Within PET-OMAD-S (machine-learned potential), the (010) surface of MgCd2Zn2S5 [Imm2] (7.9 Å film) is found to have a surface energy per unit area of 0.47 J/m2. Within BLYP, S substituting for O in CaIrO3 [P6322] (1 in 18) is found to have an electronic density of states near the Fermi level (within about 0.4 eV) of 0.424 states/eV per atom. Within GGA-PBEsol, vanadium replacing Mo in scheelite-type calcium molybdate [I41/a, no. 88] (sublattice concentration 1/8) is found to have an energy of substitution of 1.28 eV. Within HSE03, cubic tin ditelluride [Pa-3, no. 205] (remark: doubtful: the average over energy may be far from the value at the Fermi level itself, and can even change the other way) is found to have an electronic density of states near the Fermi level (within about 0.4 eV) of 0.344 states/eV per atom. Within r²SCAN, N replacing O in pyrite-type iridium dioxide (sublattice concentration 1/16) is found to have an electronic density of states near the Fermi level (within about 0.4 eV) of 0.554 states/eV per atom. Within GGA-PBEsol, a (001) film of TiO2 (about 7 Å thick, with V for the outermost Ti) is found to have an electron affinity (EA) of 4.84 eV. orthorhombic K2O4PTl [Imm2, no. 44] was studied in GGA-PBEsol, where its arithmetic mean of the Voigt and Reuss shear moduli equals 15.85 GPa, its Hill Young's modulus EH equals 41.07 GPa, its polycrystalline Poisson's ratio ν (Hill average) equals 0.296, its polycrystalline longitudinal sound velocity equals 3.458 km/s and its polycrystalline transverse sound velocity equals 1.861 km/s. ScRh2Si2 [I4/mmm] was studied in r²SCAN, where its electronic density of states near the Fermi level (within about 0.2 eV) equals 0.402 states/eV per atom. Ta replacing Nb (next to 13 Nb and 1 Pd) in tetragonal Nb2Pd [P4/nmm, no. 129] (sublattice concentration 1/16) was studied in GGA-PBEsol, where its electronic density of states near the Fermi level (within about 0.4 eV) equals 0.825 states/eV per atom. W2S3Se [P21/m] was studied in PET-OMAD-S+D3(BJ) (machine-learned potential), where its cell volume per atom equals 17.2 Å3/atom. a tetragonal rubidium calcium chloride(1 0 0) slab [I4/mcm, no. 140] (3.7 Å thin film) was studied in r²SCAN, where its average nearest-neighbor distance equals 2.762 Å, its film thickness (nucleus to nucleus) equals 2.413 Å and its shortest interatomic distance d_min equals 2.593 Å. The (11-20) surface of CdGeTeO6 [P312] (7.6 Å film) was studied in HISS, where its calculated direct gap Eg,dir equals 3.197 eV. Within HSE, the (11-20) surface of K2CuCoH6 [P-3m1] (11.1 Å film) is found to have an ionization energy of 4.01 eV. Within HISS, the (010) surface of ScNbO4 [C2/c] (5.2 Å film) (remark: doubtful: the cells may differ in a second way, such as a distortion that only some of them made, so their differences needn't come from the stated change) is found to have an electron affinity (EA) of 2.21 eV. Within DFT-LDA, Pd replacing Ta in orthorhombic lanthanum tantalate [Cmc21, no. 36] (doped with 25% palladium) is found to have a net spin magnetic moment per cell of 1 Bohr magnetons. Within HSE, a monoclinic C3Ti2V2(0 1 0) slab [C2/m, no. 12] (6.0 Å thin film) is found to have a calculated electronic band gap of 0.00 eV. Within EV93, a 2D sheet of triclinic I2PdSe6 [P-1, no. 2] (1L) is found to have an electron affinity (EA) of 3.97 eV. Au substituting for Pd in PdPtNi2Ge2 [P4mm] (1 in 4) was studied in GGA-PBEsol, where its energy of substitution equals 1.42 eV. a rhombohedral NiS6Ti3(11-20) slab [R-3, no. 148] (8.6 Å thin film) was studied in GGA-PBEsol, where its electronic density of states near the Fermi level (within about 0.2 eV) equals 0.396 states/eV per atom. Within GGA-PBEsol, Au replacing Zn (site 2 of 2) in monoclinic O8Ta2Zn3 [C2/c, no. 15] (sublattice concentration 1/6) is found to have an energy of substitution of 4.71 eV. hexagonal Ni2ScSi [P63/mmc, no. 194] was studied in GGA-PBEsol, where its electronic density of states near the Fermi level (within about 0.4 eV) equals 0.520 states/eV per atom. Within GAM, a neutral vacancy on the Pt sublattice in tetragonal Co2NiPt [P4/mmm, no. 123] (32-atom host supercell, chemical potentials taken from the elemental phases) (remark: doubtful: it includes the strain energy of another functional's geometry) is found to have an energy of formation of 2.92 eV. trigonal Ag3Co2Cu [P3m1, no. 156] was studied in HSE12s, where its electronic density of states near the Fermi level (within about 0.2 eV) equals 0.266 states/eV per atom, its spin polarization around the Fermi energy equals -12.70 % and its maximum site-projected spin moment equals 1.969 Bohr magnetons. A (110)-oriented film of Al4CoIr5 (ca. 8 Å thick) was studied in HSE (remark: doubtful), where its vacuum work function equals 4.95 eV.